Calculated properties

Formula & Space group & Case & Theory & Remark & Result & experimental value \\
\hline
Nb4Fe5Sb4 & P-43m & (110) surface & DFT (r2SCAN) & - & E$_{surf}$ 1.59 J/m^2 & - \\
tetraphosphorus nonaoxide (P$_{4}$O$_{9}$) & P2$_{1}$/m & - & r²SCAN+rVV10 & - & formation energy from the elements -2.05 eV per atom & - \\
InTi$_{2}$Se$_{4}$ & Fd$\bar{3}$m & - & DFT (r2SCAN) & the magnetic order is undecided & net magnetic moment μ 0.40 μB/atom & - \\
Mg$_{4}$Sc$_{5}$Ti$_{3}$S$_{16}$ & R$\bar{3}$m & - & DFT (r2SCAN) & - & calculated E$_{g}$^dir 0.41 eV & - \\
BaBe$_{12}$Zn & Fm$\bar{3}$c & - & DFT (r2SCAN) & - & incompressibility 90 GPa & - \\
CuFe$_{2}$GeC$_{2}$O$_{4}$F$_{12}$(110) surface & C2/c & - & r²SCAN+U+rVV10 & may be polar & E$_{surf}$ 0.52 J/m^2 & - \\
CuNb2O6 & I41/amd & - & DFT (r2SCAN) & - & formation energy from the elements -2.35 eV per atom & - \\
Cr2WSe5 & P63 & - & r²SCAN+rVV10 & the magnetic order is undecided & highest magnetic moment on any atom 3.08 μB; magnetisation μ$_{0M}$ 0.41 T; Fermi-level spin polarization magnitude 77 %; E(lowest non-FM order) − E(FM) 0.0 meV per magnetic atom & - \\
MnIr2O5 & Cc & - & r²SCAN+U & - & ρ 10.13 g/cc; energy relative to competing phases 147 meV/atom; electronic DOS g(E$_{F}$) 0.33 per eV per atom & - \\
BaZnAl$_{2}$S$_{5}$ & Pna2$_{1}$ & - & DFT (r2SCAN) & - & V/N 24.1 Å3/atom & - \\
KTi2BiTe & I4mm & - & DFT (r2SCAN) & - & net magnetic moment μ 0.00 μB/atom & - \\
Cu$_{2}$Co$_{3}$O$_{5}$ & P$\bar{3}$m1 & - & r²SCAN+U & - & V/N 10.3 Å3/atom & - \\
Sn$_{2}$Ge(100) surface & C2/m & - & DFT (r2SCAN) & - & vacuum work function 4.55 eV & - \\
MnCo$_{2}$Cu$_{2}$Be$_{2}$Ga & P4/mmm & - & DFT (r2SCAN) & - & ρ 7.42 g/cc; energy relative to competing phases 95 meV/atom; cohesive energy per atom 3.97 eV per atom; electronic DOS g(E$_{F}$) 0.41 per eV per atom & - \\
ReFe16Al34 & I4/m & - & DFT (r2SCAN) & - & V/N 12.8 Å3/atom & - \\
CaMoO$_{3}$ & Pnma & - & vdW-DF3-opt2 & - & ρ 5.22 g/cc; energy relative to competing phases 45 meV/atom; electronic DOS g(E$_{F}$) 0.55 per eV per atom & density 5.171 g/cm³ (perovskite type, X-ray cell volume) \\
LiCoNi2 & Fm-3m & - & DFT (r2SCAN) & - & V/N 10.8 Å3/atom & - \\
strontium hexaborate (SrB$_{6}$O$_{10}$) & P2$_{1}$ & - & hybrid DFT (HSE06) & - & calculated band gap 8.89 eV & - \\
AgAsSe3 & P21 & - & r²SCAN+rVV10 & - & net magnetic moment μ 0.00 μB/atom & - \\
Mn$_{3}$CdN & Pm$\bar{3}$m & - & DFT (r2SCAN) & the magnetic order is undecided & net magnetic moment μ 2.09 μB/atom & - \\
CrTcOF5 & P2/c & - & r²SCAN+U & - & net magnetic moment μ 0.00 μB/atom & - \\
Ti$_{2}$(CN$_{2}$)$_{3}$ & R$\bar{3}$c & - & DFT (r2SCAN) & - & ρ 2.78 g/cc; energy relative to competing phases 206 meV/atom; cohesive energy per atom 6.06 eV per atom; electronic DOS g(E$_{F}$) 0.29 per eV per atom & - \\
Fe$_{13}$Co$_{2}$Rh$_{5}$(101) surface & I4/mmm & - & DFT (r2SCAN) & - & E$_{surf}$ 2.51 J/m^2 & - \\
CaIr2O5 & C2/m & - & DFT (r2SCAN) & - & highest magnetic moment on any atom 0.65 μB; magnetisation μ$_{0M}$ 0.00 T; Fermi-level spin polarization magnitude 0.00 %; E(lowest non-FM order) − E(FM) -11 meV per magnetic atom & - \\
Ca2TiVN4 & P4mm & - & PBEsol+DMFT at 600 K, paramagnetic & - & correlation-induced mass enhancement calculated with DMFT 2.85; Sommerfeld constant per formula unit calculated within DMFT 24.2 mJ/(mol K²); maximum instantaneous local moment along a single axis (DMFT) 1.68 μB; largest screened local moment along one axis from paramagnetic DMFT 0.75 μB; charge gap of the paramagnetic DMFT solution 0.0 eV & - \\
Li$_{2}$FeP$_{4}$O$_{12}$ & Pc & - & hybrid DFT (HSE06) & - & calculated E$_{g}$^dir 4.56 eV; ρ 2.78 g/cc; energy relative to competing phases 2 meV/atom & - \\
KLiO$_{2}$ & Cmme & - & DFT (r2SCAN) & - & shear modulus μ 28 GPa; Young's modulus (Y) 71 GPa & - \\
Sb$_{4}$Te$_{2}$S & R$\bar{3}$m & start: HSE06 & G0W0 from HSE06 with spin-orbit coupling & - & classification margin from one-shot GW 0.86 eV; E$_{inv}$ (G0W0, negative for inverted bands) -0.86 eV & - \\
MgCoTe$_{3}$ & P2$_{1}$ & - & r²SCAN+rVV10 & - & ρ 6.02 g/cc; energy relative to competing phases 61 meV/atom; cohesive energy per atom 3.33 eV per atom; electronic DOS g(E$_{F}$) 0.16 per eV per atom & - \\
YHf$_{3}$N$_{3}$ & R$\bar{3}$m & - & DFT (r2SCAN) & - & V/N 14.0 Å3/atom & - \\
CuWO$_{3}$F$_{2}$ & P2$_{1}$/m & - & r²SCAN+U+rVV10 & - & formation energy from the elements -2.07 eV per atom & - \\
MoFeSi(210) surface & Pnma & - & DFT (r2SCAN) & - & E$_{surf}$ 2.10 J/m^2 & - \\